[r²SCAN+rVV10] H/Si(110) (H-capped everywhere but the reacting site), band of the bend of SiH bonded to Ge and two Si (2 modes per cell) beside the reacting site before the step B2H6(g) → BH3* + BH3(g) (at two bonded surface atoms (bare Ge and bare Ge)), cell area 1.3 nm²: position of the band's lowest-lying mode in the harmonic approximation = 609 1/cm, highest harmonic frequency in the band = 639 1/cm
[r²SCAN+rVV10] (101)-oriented alpha-cristobalite SiO₂ with 4.9 Q3 Si-OH surface sites per nm², band of the antisymmetric deformation of CH3 bonded to Si (6 modes per cell) at the reacting site before the step O-SiMe3* + Sn(NMe2)4 → O-Sn(NMe2)3* + SiMe3(NMe2) (earlier: SiMe3(NMe2) binds at O-H and loses NMe2 as HNMe2), cell area 1.6 nm² (remark: such values missed their lab check in r2SCAN+rVV10): position of the band's lowest-lying mode in the harmonic approximation = 1434 1/cm, highest harmonic frequency in the band = 1465 1/cm, vibrational wavenumber (harmonic, probing field normal to the surface) = 1460 1/cm, harmonic IR band position for light polarized parallel to the surface = 1449 1/cm
[r²SCAN+rVV10] clean Mo(110), band of the bend of CH bonded to two C and two Mo (mixed with the bend of CH bonded to two C and Mo; C-C stretch of CH bonded to two C and Mo; the 4th highest in wavenumber of 7 such; 2 modes per cell) at the reacting site after the step RuCp2 → Ru(C5H5)* + C5H5*, cell area 1.1 nm² (remark: such values missed their lab check in r2SCAN+rVV10; the product may have lower forms): position of the band's lowest-lying mode in the harmonic approximation = 1033 1/cm, highest harmonic frequency in the band = 1054 1/cm
[r²SCAN+rVV10] hydroxylated m-HfO₂(1̄11) with 2.3 terminal and 2.3 bridging OH groups per nm², band of the Mo-Cl stretch of Cl bonded to Mo (mixed with the Hf-O stretch of O bonded to Hf and Mo; Hf-O stretch of OH bonded to two Hf; 2 modes per cell) at the reacting site after the step O-H* + MoO2Cl2 → O-MoO2Cl* + HCl, cell area 1.3 nm² (remark: such values missed their lab check in r2SCAN+rVV10; the product may have lower forms; less sure, as it couples to atoms that were held): position of the band's lowest-lying mode in the harmonic approximation = 406 1/cm, highest harmonic frequency in the band = 420 1/cm